With PBEsol on HSE06 geometries, we obtain for the Zr_Hf-Cuᵢ complex in baddeleyite-type HfO₂ (charge 0, spin 1/2, about C1 symmetry, nucleus: Hf with 7 O at 2.04 to 2.25 Å, 3.41 Å from the atom with the most spin) (remark: this charge is never the stable one) a net unpaired spin inside the atomic Voronoi polyhedron of 0.015 electrons. With HSE06 hybrid DFT, we obtain for Rh on Si's site in 4H-SiC (space group P63mc) (4H polytype, charge -1, spin 1, on the hexagonal site of Si, about Cs symmetry, nucleus: Rh with 4 C at 2.01 to 2.08 Å, part of the defect and with the most spin) (remark: the ground state is unsure) a net unpaired spin inside the atomic Voronoi polyhedron of 0.924 electrons, a spin-up minus spin-down s occupation in the atom's PAW sphere of 0.002 electrons, an atomic p spin population ρp (PAW sphere) of 0.083 electrons and an integrated d spin density inside the atomic PAW sphere of 0.706 electrons.